Simulation summary

UKCs2S4 [P2/m]
functional: r2SCAN+rVV10
calculated E_gap: 1.1 eV

trirutile VTa2O6
functional: HSE06 hybrid DFT
calculated E_gap: 1.6 eV

EuSrAsBr [R3m]
functional: HSE06 hybrid DFT
calculated E_gap: 1.3 eV

Rh4GdB4 [P4_2/nmc]
functional: r2SCAN meta-GGA
calculated E_gap: 0.0 eV

Bi2Pd2Sr [P4/nmm]
functional: HSE06 hybrid DFT
calculated E_gap: 0.0 eV
measured: band gap = 0 eV (CaBe2Ge2 type, a metal, no gap)

CuBiCsBr5 [C2/c]
functional: r2SCAN+rVV10
calculated E_gap: 1.3 eV

Sc4As2TeSe [P2/m]
functional: r2SCAN meta-GGA
calculated E_gap: 0.0 eV

CuSbAsO6 [C2/c]
functional: r2SCAN meta-GGA
calculated E_gap: 1.2 eV